Computed values

formula	symmetry	functional	band centre from the valence band top (filled shells, Br 4p) [eV]
Cs₂MgSnBr₆	Fm-3m, #225	r²SCAN+rVV10	-2.13